Computed values

[PET-OMAD-S (machine-learned potential)] N7Nb4Ta3 (space group I4/mmm, no. 139): Hill shear modulus = 136.6 GPa, polycrystalline Young's modulus (Hill) = 357.1 GPa, single-crystal elastic constant C11 = 488.6 GPa, single-crystal elastic constant C12 = 334.8 GPa, single-crystal elastic constant C13 = 139.4 GPa, single-crystal elastic constant C33 = 577.2 GPa
[PET-OMat-S (machine-learned potential)] B8CrFeLa2 (space group Amm2, no. 38): Hill shear modulus = 136.3 GPa, polycrystalline Young's modulus (Hill) = 324.9 GPa, highest zone-center phonon frequency of the computed cell = 902.0 1/cm, Poisson's ratio (Hill) = 0.192, longitudinal sound velocity vl (polycrystalline) = 7.651 km/s, polycrystalline transverse sound velocity = 4.724 km/s
[MEAM (force field)] Ni4Pt5 (space group C2/m, no. 12): Hill shear modulus = 71.21 GPa, polycrystalline Young's modulus (Hill) = 194.3 GPa, Poisson's ratio (Hill) = 0.364, longitudinal sound velocity vl (polycrystalline) = 4.460 km/s, polycrystalline transverse sound velocity = 2.059 km/s, Debye temperature (elastic) = 291.5 K
[PET-OMat-S (machine-learned potential)] Cu3Ir (space group P4/nmm, no. 129): Hill shear modulus = 73.32 GPa, polycrystalline Young's modulus (Hill) = 192.6 GPa, single-crystal elastic constant C11 = 288.4 GPa, single-crystal elastic constant C12 = 112.9 GPa, single-crystal elastic constant C13 = 147.6 GPa, single-crystal elastic constant C33 = 182.4 GPa
[PET-MAD-S 1.6 (machine-learned potential)] AsFLaRh (space group P4/nmm, no. 129): Hill shear modulus = 42.59 GPa, polycrystalline Young's modulus (Hill) = 112.1 GPa, single-crystal elastic constant C11 = 167.9 GPa, single-crystal elastic constant C12 = 60.15 GPa, single-crystal elastic constant C13 = 87.45 GPa, single-crystal elastic constant C33 = 114.5 GPa
[MACE-MPA-0 (machine-learned potential)] O6PbSnTi2 (space group I4mm, no. 107): Hill shear modulus = 38.29 GPa, polycrystalline Young's modulus (Hill) = 96.85 GPa, highest zone-center phonon frequency of the computed cell = 816.5 1/cm, mixing energy relative to PbTiO3 and SnTiO3 in the P4mm structure = -8.466 meV per atom, Poisson's ratio (Hill) = 0.265, longitudinal sound velocity vl (polycrystalline) = 4.495 km/s
[GGA-PBEsol] HfLaO6Sb (space group P312, no. 149): Hill shear modulus = 55.35 GPa, polycrystalline Young's modulus (Hill) = 146.4 GPa, single-crystal elastic constant C11 = 256.3 GPa, single-crystal elastic constant C12 = 129.4 GPa, single-crystal elastic constant C13 = 95.99 GPa
[PET-OMat-S (machine-learned potential)] Au2NiSn4 (space group C2/m, no. 12): Hill shear modulus = 20.92 GPa, polycrystalline Young's modulus (Hill) = 57.27 GPa, Poisson's ratio (Hill) = 0.369, longitudinal sound velocity vl (polycrystalline) = 3.211 km/s, polycrystalline transverse sound velocity = 1.463 km/s, Debye temperature (elastic) = 173.9 K
[SOGGA] AgCuP6Si4 (space group Cm, no. 8): Hill shear modulus = 46.51 GPa, polycrystalline Young's modulus (Hill) = 121.3 GPa, highest zone-center phonon frequency of the computed cell = 527.7 1/cm, mixing energy relative to CuSi2P3 and AgSi2P3 in the Imm2 structure = 6.734 meV per atom, Poisson's ratio (Hill) = 0.304, longitudinal sound velocity vl (polycrystalline) = 6.801 km/s
[SevenNet-0 (machine-learned potential)] BiO6ScSr2 (space group P2_1/c, no. 14): Hill shear modulus = 61.80 GPa, polycrystalline Young's modulus (Hill) = 158.4 GPa, Poisson's ratio (Hill) = 0.282, longitudinal sound velocity vl (polycrystalline) = 5.787 km/s, polycrystalline transverse sound velocity = 3.190 km/s, Debye temperature (elastic) = 435.4 K
[PET-MAD-S 1.6 (machine-learned potential)] CuHf2Pd (space group P4/mmm, no. 123): Hill shear modulus = 25.93 GPa, polycrystalline Young's modulus (Hill) = 73.14 GPa, single-crystal elastic constant C11 = 154.1 GPa, single-crystal elastic constant C12 = 138.9 GPa, single-crystal elastic constant C13 = 126.5 GPa, single-crystal elastic constant C33 = 140.5 GPa
[MACE-MPA-0 (machine-learned potential)] BaCa2Mg2Sn2 (space group R-3m, no. 166): Hill shear modulus = 17.01 GPa, polycrystalline Young's modulus (Hill) = 41.99 GPa, single-crystal elastic constant C11 = 54.11 GPa, single-crystal elastic constant C12 = 17.73 GPa, single-crystal elastic constant C13 = 12.54 GPa, single-crystal elastic constant C33 = 44.98 GPa
[PET-OMAD-S (machine-learned potential)] MgRbSb (space group P4/nmm, no. 129): Hill shear modulus = 12.94 GPa, polycrystalline Young's modulus (Hill) = 32.24 GPa, single-crystal elastic constant C11 = 45.56 GPa, single-crystal elastic constant C12 = 8.88 GPa, single-crystal elastic constant C13 = 13.03 GPa, single-crystal elastic constant C33 = 30.95 GPa
[GGA-PBEsol] H2PdRb2 (space group I4/mmm, no. 139): Hill shear modulus = 8.35 GPa, polycrystalline Young's modulus (Hill) = 21.44 GPa, single-crystal elastic constant C11 = 29.70 GPa, single-crystal elastic constant C12 = 13.82 GPa, single-crystal elastic constant C13 = 6.96 GPa, single-crystal elastic constant C33 = 33.48 GPa
[GGA-PBEsol] LaO3Y (space group R-3, no. 148): Hill shear modulus = 48.07 GPa, polycrystalline Young's modulus (Hill) = 127.8 GPa, single-crystal elastic constant C11 = 231.7 GPa, single-crystal elastic constant C12 = 127.1 GPa, single-crystal elastic constant C13 = 84.05 GPa, single-crystal elastic constant C33 = 135.6 GPa
[PET-OMat-S (machine-learned potential)] Mg4ZnIn5 (space group P-1): Hill shear modulus = 6.63 GPa, polycrystalline Young's modulus (Hill) = 18.86 GPa, Poisson's ratio (Hill) = 0.421, longitudinal sound velocity vl (polycrystalline) = 3.039 km/s, polycrystalline transverse sound velocity = 1.119 km/s, Debye temperature (elastic) = 132.8 K